formula; case; functional; result
aqueous [Co(C5H7O2)(OH)(H2O)3]⁺; "octahedral, singlet, ligand bound by 2 carbonyl O; ligand, in any protonation state: acetylacetonate"; ωB97M-V/SMD//B3LYP-D4 with no outer waters; "E_HOMO -9.243 eV; energy of the lowest unoccupied molecular orbital (which may be diffuse) 0.000 eV; solvation energy from a continuum solvent model -286.9 kJ/mol; μ about the COM 5.79 D"
neutral complex [Ge(C₃H₂O₄)(H₂O)] in water; "trigonal pyramidal, singlet, ligand bound by 2 carboxyl O; ligand, in any protonation state: malonate"; ωB97M-V/SMD//B3LYP-D4 with no outer waters; "E_HOMO -10.138 eV; energy of the lowest unoccupied molecular orbital (which may be diffuse) 0.635 eV; solvation energy from a continuum solvent model -140.6 kJ/mol; dipole magnitude 11.82 D"
[TiCl₄(OH)(H₂O)]2- in aqueous media; oct., spin mult. 2; ωB97M-V/SMD//B3LYP-D4 with no outer waters; "E_HOMO -7.648 eV; energy of the lowest unoccupied molecular orbital (which may be diffuse) 0.658 eV; solvation energy from a continuum solvent model -744.1 kJ/mol; μ about the COM 7.50 D"